Simulation summary

zirconium gold boride Zr5Au3B [No. 193] by r2SCAN => mean Bader charge (Zr) 1.51 e, mean Bader charge (Au) -1.92 e, mean Bader charge (B) -1.82 e
Ni2InTaO6 [R3] by r2SCAN+U => mean Bader charge (Ni) 1.32 e, mean Bader charge (In) 2.01 e, mean Bader charge (Ta) 3.02 e, mean Bader charge (O) -1.28 e